1. cassiterite (tin dioxide), Sb substituting for Sn neighboring the Sn vacancy, charge -2, spin 1/2, about C1 symmetry, nucleus: Sn with 6 O at 1.93 to 2.12 Å, 2.09 Å from the atom with the most spin: HSE06 (remark: not fully relaxed; the isotropic part lacks core polarization) Fermi contact term of the ¹¹⁹Sn hyperfine interaction 156 MHz, ¹¹⁹Sn dipolar hyperfine coupling T (A∥ = a_iso + 2T) 6.22 MHz